With r2SCAN+U, we obtain for Mg2CoO4 (space group Cmmm) a formation energy of -2.17 eV/atom.
With r2SCANh, we obtain for the beryllium carbide Be$_{2}$C (space group P6$_{3}$/mmc) a formation energy of -0.02 eV/atom. As measured, Be2C (Fm-3m) has a formation enthalpy of -28 kcal/mol (298 K).